First-principles data

1. MoSi2 [I4/mmm], interstitial Si, in an open site, not as a dumbbell, lowest such form found: PBEsol + dilute-defect thermodynamics with r2SCAN vibrations (remark: not checked against measurements; may not be converged with the cell's size) log10 of the equilibrium defect concentration per lattice site at 400 °C in the stoichiometric crystal -36.1, log10 of the equilibrium defect site fraction (per lattice site) at 400 °C, 0.2 at.% Mo excess -46.2, log10 of the equilibrium defect site fraction (per lattice site) at 400 °C, 0.2 at.% Si excess -28.8
2. Si(100)-(2×1) slab with one OH at the same end of every dimer in a row and one H at the opposite end, C atom (in C11H24N3Zr; bonded to 3 H and N; C-N 1.47 Å; one of 4 alike) of reacted ZrCp(NMe2)3 (turned into C11H24N3Zr (with H from the slab, on O)), θ = 0.85 nm⁻²: HSE06 ΔSCF on r2SCAN+rVV10 geometries (remark: not checked against measurements; the surface is metastable, as it has a lower form; other products may be lower) XPS chemical shift of C 1s relative to carbon bonded to 3 H and N in gaseous cyclopentadienyl tris(dimethylamino)zirconium -0.39 eV
3. ZrO2 in the amorphous state, reaction Zr-O + CH3OH → Zr-OCH3 + H-O of one molecule with one Zr-O bond, single 2.02 Å bond picked for low TS energy, attacked Zr 6-fold coordinated by O, leaving O 3-fold coordinated by Zr with its other bonds at 130° and 132° to this one: r2SCAN+rVV10 (remark: this method missed its lab check on reaction energies; a learned potential made the glass; other bonds change too; the search is unsure in glasses with a metal; the attacked bond doesn't fully break) reaction energy relative to the gas-phase molecule and the pristine glass (negative = exothermic) 0.24 eV
4. α-cristobalite SiO2(101) with 4.9 single silanols per nm², band of the O-H stretch of hydrogen-bonded OH bonded to Si (one mode per cell) at the reacting site before the step O-Hf(C5H5)2Cl* + H2O → O-Hf(C5H5)2(OH)* + HCl (earlier: HfCp2Cl2 binds at O-H and loses Cl as HCl), 1.6 nm² cell: r2SCAN+rVV10 average length of the stretching bonds 0.973 Å, Cartesian IFC between the bonded atoms in the bond direction 43.5 eV/Å², H-bond length d(H···Cl) 2.21 Å
5. gaseous Ti2(OiPr)4Cl4 in the saturated vapor over solid Ti2(OiPr)4Cl4, molecular crystal, space group P21/c, 2 formula units per primitive cell: r2SCAN-D4//rev-vdW-DF2 (remark: the same calculation in rev-vdW-DF2 missed its lab check on differences between like compounds; melting and decomposition are ignored; this method overstates metal-organics' vapor pressures, on average over tenfold; a very soft mode may overstate the entropy and pressure) mole fraction at the temperature giving a vapor pressure of 1 Torr 2.1e-05
6. vapor-phase reaction of the amidinate Ir(Me-amd)(CO)2 with HI yielding IrH(Me-amd)I(CO)2, Me-amd: N,N'-dimethylacetamidinate: PW6B95-D3(BJ)//ωB97X-D3(BJ) (remark: the same calculation in ωB97M-V missed its lab check on transition metals' reaction enthalpies; the path may end in a higher isomer of the product) ΔHr(T = 298 K) -103.8 kJ mol⁻¹
7. bare Ta(110), surface Ta atom (bonded to H and 10 Ta, and to O of the adsorbate; 0.1 Å above the adsorbate-free surface's top heavy atom) beside reacted iPrOH (split into C3H7O (on Ta) and H (on Ta)), coverage 0.81 per nm²: r2SCAN on r2SCAN+rVV10 geometries (remark: other products may be lower) Ta Bader charge (ground state) 0.39 e, atoms-in-molecules (AIM) charge on Ta with the core vacancy present and its charge counted -0.30 e
8. single indium adatom at an A-type step, with its square microfacet, on Au(111): transition-state theory on RPBE with r2SCAN+rVV10's prefactor (remark: the same calculation in r2SCAN+rVV10 missed its lab check on barriers; only a scale, as the barrier is under 3 kT) per-path rate constant for interlayer hopping down the step at 25 °C 1e+11 s⁻¹, per-path rate constant for interlayer hopping down the step at 100 °C 1.6e+11 s⁻¹, per-path rate constant for interlayer hopping down the step at 250 °C 2.6e+11 s⁻¹, per-path rate constant for interlayer hopping down the step at 400 °C 3.4e+11 s⁻¹
9. amorphous mixed oxide of indium, gallium and zinc in the atomic proportions 1:3:6, O atom (bonded to 3 Zn; 3.97 Å from the defect) at interstitial H (charge -1; as a hydroxyl; nearest metals Zn at 2.6 Å, Zn at 2.7 Å, Zn at 2.9 Å, Ga at 3.0 Å and In at 3.2 Å): HSE06 on r2SCAN geometries (remark: such values missed their lab check; a learned potential made the glass; it may ionize in a larger cell; metals trap two of the electrons, and in HSE06 such forms are almost never as stable as charge +1) oxygen-17 quadrupolar coupling C_Q 4.78 MHz
10. reactant complex of the gas-phase ligand exchange Rh(EtCp)(chd) + AlH3 → RhH(chd) + AlH2(EtCp), singlet; chd: 1,3-cyclohexadiene: PW6B95-D3(BJ)//ωB97X-D3(BJ) (remark: not checked against measurements) enthalpy at 298 K with respect to the infinitely separated reactants -58.1 kJ mol⁻¹
11. θ-aluminum oxide, N–vacancy defect pair (N_O–Vac_Al), charge -3, spin 1/2, on the Al site with 4 O at a mean 1.77 Å and the O site with 3 Al at a mean 1.83 Å, about Cs symmetry, nucleus: O with 4 Al at 1.78 to 2.06 Å, 2.56 Å from the atom with the most spin: HSE06 Np↑ − Np↓ in the atom's PAW sphere 0.014 electrons
12. amorphous In-Ga-Zn oxide (In:Ga:Zn = 2:1:2), defect-free, quenched sample 7: HSE06 ΔSCF on r2SCAN geometries (remark: such values missed their lab check; a learned potential made the glass) avg. O 1s − In 3d BE separation shift (sample minus In2O3 crystal) 0.12 eV, Δ(ΔBE) vs. crystalline β-Ga2O3 (mean O 1s BE minus mean Ga 2p BE) -0.38 eV, avg. O 1s − Zn 2p BE separation shift (sample minus ZnO crystal) -0.34 eV
13. Al3Ti [I4/mmm], randomly placed Ti atoms on Al sites, D022 structure, 6.2 per 100 lattice sites, or 8% of the Al sites, begun with parallel moments, atoms at rest, averaged over directions: PBEsol + Kubo-Greenwood (remark: relaxed without spin) spin-up residual resistivity (spin parallel to the initial moments) 280 uOhm cm, residual resistivity ρ_↓ of the spin channel antiparallel to the initial magnetic moments 280 uOhm cm
14. wurtzite Zn0.67Mg0.33O with Si on 2.08% of the cation sites and compensating vacancies on 2.08% of the cation sites, stress-free, one quasi-random Zn30Mg16SiO48 cell, lowest unconstrained path found for polarization reversal in 48 formula units: PBEsol (remark: not checked against measurements) ferroelectric switching barrier 44.5 meV per formula unit
15. gas-phase formation of SiH3OCH3 and AlH2(CH3O) from SiH2(OCH3)2 and AlH3 via ligand exchange: ωB97X-D3(BJ) ΔSr(T = 298 K, P = 1 bar) 25.0 J/(mol K), change in zero-point energy on reaction 3.9 kJ mol⁻¹
16. amorphous InGa3Zn2O8 capped with amorphous Al2O3, O atom (bonded to 3 Al at 1.79 to 1.86 Å; 1.2 Å into the amorphous Al2O3 from the interface) in a stack: HSE06 ΔSCF (remark: atoms' shifts narrowly missed their lab check; one small model of the interface) O 1s CLS vs. mean BE inside a-Al2O3 0.34 eV